First-principles data

| Compound | Case | Theory | Remark | Result |
|---|---|---|---|---|
| reaction of Zn(CH3)2 with SiH4 to form Zn(SiH3)(CH3) and CH4 in the gas phase | - | r2SCAN-D4//ωB97X-D3(BJ) | not checked against measurements | activation enthalpy at 298 K (from separated reactants, singlet path) 152.8 kJ/mol |
| gas-phase protolysis MoO2Cl2 + CH3CH(CH3)OH → MoO2(CH3CH(CH3)O)Cl + HCl | - | PW6B95-D3(BJ)//ωB97X-D3(BJ) | the same calculation in ωB97M-V missed its lab check on activation energies | activation enthalpy at 298 K (from separated reactants, singlet path) 22.1 kJ/mol |
| gas-phase reaction BCl2(O2CH) → BHCl2 + CO2 | - | ωB97M-V//PBE0-D3(BJ) | not checked against measurements | activation enthalpy at 298 K (one step) 166.9 kJ/mol; Gibbs energy of activation at 298 K and 1 bar (one step) 172 kJ/mol; Gibbs energy of activation at 500 K and 1 bar (one step) 175 kJ/mol; Gibbs energy of activation at 700 K and 1 bar (one step) 179 kJ/mol |
| the gas-phase reaction cyclo[CH(SiH3)CHCHCHCH] → cyclo[C(SiH2)CHCHCHCH] + H2 | - | r2SCAN+rVV10//PBE0-D3(BJ) | the same calculation in ωB97M-V missed its lab check on main-group barriers | activation enthalpy at 298 K (one step) 282.7 kJ/mol |
| the gas-phase reaction Pt(CH2CHCH2)2 → PtH(CH2CHCH2) + CH2CCH2 | - | RPBE//PBE0-D3(BJ) | the same calculation in ωB97M-V missed its lab check on main-group barriers; the saddle lies below the separated products; a bond opens before this saddle, over an unknown barrier | activation enthalpy at 298 K (one step) 116.0 kJ/mol |
| gas-phase reaction Ir(Me-amd)(chd) + H2 → IrH(chd) + HMe-amd | Me-amd: N,N'-dimethylacetamidinato, chd: 1,3-cyclohexadiene | r2SCAN-D4//PBE0-D3(BJ) | not checked against measurements; the saddle lies below the separated products; oxidative addition wasn't searched | activation enthalpy at 298 K (one step, from separated reactants) 47.0 kJ/mol |
| gas-phase reaction Pt(CH3)3Cp → Pt(CH3)Cp + C2H6 | - | ωB97M-V//PBE0-D3(BJ) | this method missed its lab check on main-group barriers | activation enthalpy at 298 K (one step) 188.7 kJ/mol |
| gas-phase reaction SnH3(NHtBu) → SnH3(NH2) + Me2C=CH2 | - | r2SCAN-D4//PBE0-D3(BJ) | not checked against measurements | activation enthalpy at 298 K (one step) 251.5 kJ/mol |
| gas-phase reaction Al(CH3CH(CH2)CH3)2I → Al(CH3CH(CH2)CH3)(CH3)I + CH3CHCH2 | - | CCSD(T)//PBE0-D3(BJ) | the same calculation in ωB97M-V missed its lab check on main-group barriers | activation enthalpy at 298 K (one step) 152.2 kJ/mol |
| gas-phase reaction TaBr5 + HCOOH → Ta(HCOO)Br4 + HBr | - | r2SCAN-D4//ωB97X-D3(BJ) | the same calculation in ωB97M-V missed its lab check on activation energies | activation enthalpy at 298 K (from separated reactants, singlet path) -2.1 kJ/mol |
| gas-phase silylation Mo((CH3)3CN)2(N(CH3)2)2 + SiH4 → Mo((CH3)3CN)2(N(CH3)2)(SiH3) + HN(CH3)2 | - | ωB97M-V//ωB97X-D3(BJ) | not checked against measurements | activation enthalpy at 298 K (from separated reactants, singlet path) 124.5 kJ/mol |
| gas-phase reaction Al(CH3)F2 → AlF + CH3F | - | rev-vdW-DF2//PBE0-D3(BJ) | the same calculation in ωB97M-V missed its lab check on main-group barriers | activation enthalpy at 298 K (one step) 380.3 kJ/mol |
| gas-phase reaction AlCl2(NiPr2) → AlHCl2 + iPrN=CMe2 | - | CCSD(T)//PBE0-D3(BJ) | not checked against measurements; the saddle lies below the separated products | activation enthalpy at 298 K (one step) 129.3 kJ/mol |
| reaction of WO2Cl2 with SiH4 to form WO2(SiH3)Cl and HCl in the gas phase | - | r2SCAN-D4//ωB97X-D3(BJ) | not checked against measurements | activation enthalpy at 298 K (from separated reactants, singlet path) 155.8 kJ/mol |
| gas-phase reaction SiI3OC(CH3)(CHC(CH3)(O)) → CH3C(O)CHCCH2 + SiI3OH | - | r2SCAN-D4//PBE0-D3(BJ) | the same calculation in ωB97M-V missed its lab check on main-group barriers | activation enthalpy at 298 K (one step) 288.8 kJ/mol |
| gas-phase reaction PH2(NHtBu) → PH + tBuNH2 | - | PBE0-D3(BJ) | not checked against measurements; the products need a change of spin | activation enthalpy at 298 K (one step) 217.8 kJ/mol; activation entropy at 298 K and 1 bar (one step) 0 J/(mol K) |